formation of cyclo[C(CH2CH3)CH2CH2CHCH]* and H* from cyclo[C(CH2CH3)CH2CH2CH2CH]* on the Ir(100) facet / RPBE//rev-vdW-DF2 / activation energy from the adsorbed reactant: 0.53 eV / ETS relative to the gas-phase reactant: 0.39 eV